According to DFT (LDA), a Sn substitutional on Ge (Sn_Ge) in Sr2Cu3Ga4Ge (P-4m2, #115) (1/4 substitution) has a DOS near EF (about ±0.4 eV) of 0.398 states/eV per atom.

According to HISS, a Sb substitutional on As (Sb_As) (site 6 of 8) in InAl3B4As8 (Cm, #8) (1/24 substitution) has a DOS near EF (about ±0.4 eV) of 0.016 states/eV per atom.

According to MGGAC, a Pb substitutional on Al (Pb_Al) in Ce3AlN (Pm-3m, #221) (1/7 substitution) has a DOS near EF (about ±0.4 eV) of 0.831 states/eV per atom, a spin polarization near the Fermi level of 42.02 %, a total spin magnetic moment of the cell of 20.38 μB and a largest single-site spin moment (m_max) of 0.958 μB.

According to DFT-r2SCAN, a neutral N vacancy (next to 3 Nb and 3 Ta) in Ta2NbN3 (P63/mmc) (48-atom cell) has a DOS near EF (about ±0.4 eV) of 0.294 states/eV per atom.